the gas-phase dissociation AsH(NEt2)2⁻ → AsH(NEt2)⁻ + NEt2 was studied in ωB97M-V//ωB97X-D3(BJ) (remark: not checked against measurements; the ion is at best metastable), where its dissociation energy at 0 K equals 0.70 eV.